Computed values

2H-BaMnO3 (space group P63/mmc)
functional: r2SCAN+U
modulus of rigidity: 26 GPa
modulus of elasticity in tension: 72 GPa

SrCuZn₂ (space group No. 63)
functional: r2SCAN meta-GGA
modulus of rigidity: 25 GPa
modulus of elasticity in tension: 64 GPa